First-principles data

crystal  symmetry  system  theory  remark  result  observed
CdPbAgNaCl6  #146  -  r²SCAN  doubtful  harmonic mean of the directional hole effective masses 4.992 m₀  -
RuNiLaGe2  #119  -  r²SCAN  -  lowest optical-branch frequency at the BZ center (negative for an imaginary mode) 119.8 cm-1; phonon-induced electrical resistivity parallel to the basal plane at room temperature 31.99 μΩ cm; phonon contribution to the c-axis resistivity at room temperature 13.93 μΩ cm; total EPC strength λ 0.289; mean free path of electrons at room temperature 7.611 nm  -
PdPtLa2P2  #187  (0001) in-plane biaxial strain of -1%  HSE  -  cell volume per atom 20.8 Å³/atom  -
Heusler SnPd2Zr  -  -  BEEF-vdW  -  lowest optical-branch frequency at the BZ center (negative for an imaginary mode) 90.56 cm-1  -
cadmium germanium phosphide chalcopyrite  -  -  PET-OMat-S (machine-learned potential)  -  average lattice thermal conductivity at room temperature 12.29 W/(m·K); 300 K lattice thermal conductivity (LTC) transverse to the c axis 12.42 W/(m·K); phonon thermal conductivity along the c-axis at room temperature 12.03 W/(m·K); lattice thermal conductivity (κxx + κyy + κzz)/3 at room temperature with one isotope per element 12.77 W/(m·K)  thermal conductivity = 0.11 W/(cm K) (polycrystal, 298.2 K, n-type, stoichiometric), thermal conductivity = 11 W/(m K) (298 K)
Al2LaSrSi2  #164  -  GGA-PBEsol  -  bulk elastic modulus 67 GPa  -
Fe8Ga  I4/mmm  -  r2SCAN+rVV10  -  electronic DOS in a window of about ±0.2 eV centered on the Fermi energy 0.558 states/eV per atom; spin polarisation near the Fermi level -40.04 %; largest on-site spin moment 2.756 μB  -
Al2VTi3N2  #156  -  HISS+SOC  -  theoretical bandgap 0.00 eV  -
NbWMoC3  Amm2  -  MS-B86bl  -  cell volume per atom 10.7 Å³/atom  -
PdFeRe  #156  keeping the ReFeNi lattice  r²SCAN  -  lowest optical-branch frequency at the BZ center (negative for an imaginary mode) 86.87 cm-1  -
Cu2PbO3  #65  keeping the BaCu2O3 lattice  HSE  -  electronic DOS in a window of about ±0.2 eV centered on the Fermi energy 0.226 states/eV per atom  -
AlRhRuTi  #216  -  r²SCAN  -  bulk elastic modulus 228 GPa  -